[vdW-DF2] Au1 S2 Sc1 Se1 Sn1 [Cmcm], (010) surface, 14.0 Å film: computed band gap = 1.12 eV
[r²SCAN] V5Cr4Ni [P4/mmm], (110) surface, 6.1 Å film: computed band gap = 0.00 eV
[PBEsol] Mg2IrCu3 [R-3m], neutral Ir-on-Cu antisite, 24-atom cell: density of states within about 0.4 eV of the Fermi level = 0.487 states/eV per atom
[r2SCAN+rVV10] Ni2 Sc2 Si1 [Immm], (100) surface, 5.8 Å film: density of states within about 0.2 eV of the Fermi level = 0.729 states/eV per atom
[v2-sregTM] F2 O6 P2 Ti1 [P-3], substitutional germanium impurity at the phosphorus site (GeP), 1 in 6 (remark: doubtful: the moment doesn't fit the electron count, so bands are partly filled on this k-mesh): net spin moment of the cell = 0.777 μB, largest spin moment on one atom = 0.049 μB
[HSE06+D3] Sc2Se3 (scandium(III) selenide) [R-3m], sheet, 2 layers: computed band gap = 2.29 eV; vs experiment: bulk Sc2Se3 (Fddd): band gap 2.13 eV
[HSE06] Sc2Rh3Ga [P-3m1], (10-10) surface, 3.8 Å film: computed band gap = 0.00 eV
[rev-vdW-DF2] Bi4As2Se3 [P-3m1], Si substituting for As, 1 in 8: computed gap between filled and empty levels = 0.000 eV
[PET-OMat-S (machine-learned potential)] Au1 Ba1 Ni1 P1 [P4/nmm], (100) surface, 3.9 Å film: surface energy = 0.60 J/m2
[r²SCAN] Ni4 Ru1 Si10 [C2/m]: density of states within about 0.4 eV of the Fermi level = 0.235 states/eV per atom
[HSE06] B4 Ca1 Nb1, (11-20) film, about 8 Å thick, with Ba for the outermost Ca: density of states within about 0.2 eV of the Fermi level = 0.299 states/eV per atom
[HSE06] Cd2 S3 Zn1 [P63mc], (10-10) surface, 3.5 Å film: computed band gap = 3.14 eV